Calculated properties

According to PET-OMat-S (machine-learned potential), cubic CaZn (space group Pm-3m) has a longitudinal speed of sound in a polycrystal of 4.104 km/s, a transverse speed of sound in a polycrystal of 2.478 km/s and an elastic Debye temperature of 278.7 K.
According to MS-PBEl, orthorhombic MgTiPd4 (space group Cmmm) (on the lattice of MgTiAu4) has a computed band gap of 0.0 eV.
At the r²SCAN level, tetragonal Zr5Se4 (space group I4/m) (+2% uniaxial strain along [110]) shows a lattice constant c of 3.644 Å, a density of 6.365 g/cm³, a mean distance to the nearest neighbour of 2.776 Å, a shortest distance from Se to its first shell of neighbours of 2.755 Å, a longest distance from Se to its first shell of neighbours of 2.893 Å and a mean transverse strain of -0.651 %.
At the r²SCAN+D3(BJ) level, wurtzite mercury sulfide shows an elastic Debye temperature of 155.2 K. In the lab, HgS (phase not stated) shows a Debye temperature of 152 K (calorimetric, extrapolated to 0 K).
At the LAK level, trigonal SnHfS3Te (space group P3m1) shows a density of states within about 0.2 eV of the Fermi level of 0.212 states/eV per atom.
At the HSE level, NiAs-type vanadium monosulfide (at 7.5 GPa) shows a density of states within about 0.2 eV of the Fermi level of 0.542 states/eV per atom and a mean Fermi velocity of 5.409 10⁵ m/s.
According to GGA-PBEsol, tetragonal FeRh4AuGa2 (space group P4/mmm) (+3% biaxial strain in the (001) plane) has a density of states within about 0.2 eV of the Fermi level of 0.634 states/eV per atom, a spin polarisation near the Fermi level of -23.80 %, a largest spin moment on one atom of 3.143 μB, a magnetocrystalline anisotropy (positive for an easy axis) of -0.018 meV/atom, a magnetocrystalline anisotropy per volume (positive for an easy axis) of -0.203 MJ/m³ and an orbital moment of the most magnetic element of 0.060 μB.
According to AM05, HfTi2PdNi3P4 (space group Pm) (-2% biaxial strain in the (001) plane) has a density of states within about 0.4 eV of the Fermi level of 0.370 states/eV per atom.
According to LDA+SOC, tetragonal TaVMoGa4 (space group I-4m2) has an energy of formation of -0.2 eV/atom.
According to rev-vdW-DF2, trigonal GeSb4S7 (space group P-3m1) has a hole mass (harmonic mean over directions) of 0.340 m_e.
According to QSGW, hexagonal KYO2 (space group P63/mmc) has a computed smallest direct gap of 7.366 eV.
At the HSE level, orthorhombic Ba2SrCdTe4 (space group Imma) (Imma order with 62% unlike pairs) shows an energy relative to the P2/m order of 9.838 meV/atom.
According to MACE-MPA-0 (machine-learned potential), Co5Fe3 (space group Cmmm) has an energy of formation of 0.0 eV/atom.
At the SCAN+rVV10 level, trigonal MgAl2SnO6 (space group P-3m1) shows an onset of strong absorption (10 per μm) of 5.323 eV, a reflectance at 589 nm of 8.797 %, a refractive index at 589 nm of 1.836, an extinction coefficient at 589 nm of 0.097, a refractive index at 193 nm of 1.978 and an extinction coefficient at 193 nm of 0.308.
At the HSE level, BaRhPb3 (space group I4mm) shows a bulk modulus of 57 GPa.
According to vdW-DF2, PtSe2 (space group Pa-3) has a density of states within about 0.4 eV of the Fermi level of 0.642 states/eV per atom.
According to GGA-PBEsol, tetragonal GdZn2Ge2 (space group I4/mmm) (on the lattice of GdCu2Ge2) has a computed band gap of 0.0 eV.
According to HSE06+D3(BJ), monoclinic VMoS4 (space group C2/m) has a density of states within about 0.4 eV of the Fermi level of 0.341 states/eV per atom.
According to r²SCAN, rhombohedral BaNbAs2 (space group R-3m) has a volume of 25 Å³/atom.
According to HSE06+D3, rhombohedral Sb2Se2Te (space group R-3m) (-2% uniaxial strain along [0001]) has a computed smallest direct gap of 0.757 eV, an energy relative to the unstrained cell of 1.060 meV/atom and a uniaxial stress, positive in tension of -0.561 GPa.
According to EAM (force field), tetragonal CoAu6Al (space group P4/mmm) (remark: not the ground state) has a bulk modulus of 154 GPa.
At the r²SCAN level, GaB2As2Sb (space group Imm2) (+1% biaxial strain in the (100) plane) shows a density of states within about 0.2 eV of the Fermi level of 0.103 states/eV per atom, an energy relative to the unstrained cell of 2.461 meV/atom and a mean in-plane stress, positive in tension of 2.087 GPa.
According to rigid-ion Morse (force field), CaZn2O3 (space group Immm) has a bulk modulus of 140 GPa.
At the GGA-PBEsol level, rhombohedral Cu3AuSn6 (space group R-3m) (-2% uniaxial strain along [0001]) shows a volume of 21 Å³/atom.